{"compound": "Rb₆TeSe₅", "space_group": "P31m, No. 157", "method": "r²SCAN", "strong-absorption edge at α = 10 × 10⁴ cm⁻¹ [eV]": 3.384, "spectral reflectance at 589 nm [%]": 11.92, "optical constant n at 589 nm": 2.054, "extinction coefficient at 589 nm": 0.020, "optical constant n at 193 nm": 1.687, "extinction coefficient at 193 nm": 1.632}
{"compound": "Ag₂SiSSe₂", "space_group": "Cmc2₁, No. 36", "method": "B3PW91", "strong-absorption edge at α = 10 × 10⁴ cm⁻¹ [eV]": 3.125, "spectral reflectance at 589 nm [%]": 21.19, "optical constant n at 589 nm": 2.706, "extinction coefficient at 589 nm": 0.000, "optical constant n at 193 nm": 2.296, "extinction coefficient at 193 nm": 1.614}
{"compound": "PbSeS", "space_group": "P2₁2₁2, No. 18", "system": "2 + 2 superlattice", "method": "r²SCAN", "strong-absorption edge at α = 10 × 10⁴ cm⁻¹ [eV]": 1.364, "spectral reflectance at 589 nm [%]": 29.52, "optical constant n at 589 nm": 3.208, "extinction coefficient at 589 nm": 0.708, "optical constant n at 193 nm": 1.446, "extinction coefficient at 193 nm": 1.822}
{"compound": "Cd₄S₂SeTe", "space_group": "I-4, No. 82", "method": "r²SCAN", "strong-absorption edge at α = 10 × 10⁴ cm⁻¹ [eV]": 2.764, "spectral reflectance at 589 nm [%]": 21.46, "optical constant n at 589 nm": 2.699, "extinction coefficient at 589 nm": 0.254, "optical constant n at 193 nm": 1.829, "extinction coefficient at 193 nm": 1.757}
{"compound": "Be4CoAl", "space_group": "F-43m", "method": "GGA-PBEsol", "strong-absorption edge at α = 10 × 10⁴ cm⁻¹ [eV]": 0.910, "spectral reflectance at 589 nm [%]": 48.88, "optical constant n at 589 nm": 4.203, "extinction coefficient at 589 nm": 2.411, "optical constant n at 193 nm": 1.819, "extinction coefficient at 193 nm": 2.528}
{"compound": "Ge", "space_group": "P43212", "experimental value": "Ge (Fd-3m): refractive index = 4 (rounded)", "method": "HSE", "strong-absorption edge at α = 10 × 10⁴ cm⁻¹ [eV]": 1.618, "spectral reflectance at 589 nm [%]": 55.61, "optical constant n at 589 nm": 6.272, "extinction coefficient at 589 nm": 1.908, "optical constant n at 193 nm": 0.992, "extinction coefficient at 193 nm": 2.690}
{"compound": "PbSe₂", "space_group": "Pnnm, No. 58", "method": "r²SCAN", "strong-absorption edge at α = 10 × 10⁴ cm⁻¹ [eV]": 0.971, "spectral reflectance at 589 nm [%]": 30.99, "optical constant n at 589 nm": 3.272, "extinction coefficient at 589 nm": 0.844, "optical constant n at 193 nm": 1.375, "extinction coefficient at 193 nm": 2.183}
{"compound": "Si", "space_group": "P4₃2₁2, No. 96", "experimental value": "Si (diamond, Fd-3m): refractive index = 3.44 (at 2500 nm)", "method": "HSEsol", "strong-absorption edge at α = 10 × 10⁴ cm⁻¹ [eV]": 2.317, "spectral reflectance at 589 nm [%]": 48.43, "optical constant n at 589 nm": 5.575, "extinction coefficient at 589 nm": 0.105, "optical constant n at 193 nm": 1.014, "extinction coefficient at 193 nm": 2.924}